Calculated properties

| formula | symmetry | case | method | remark | surface energy [J/m2] |
|---|---|---|---|---|---|
| chalcopyrite MgSiN₂ | I4̄2d, tetragonal | (110) surface plane, 8.1 Å film | DFT-PBEsol | - | 2.20 |
| trigonal Mg₃P₂ | P3̄m1, trigonal | (112̄0) surface plane, 12.4 Å film | DFT (LDA) | doubtful: it includes the strain energy of another functional's geometry | 1.01 |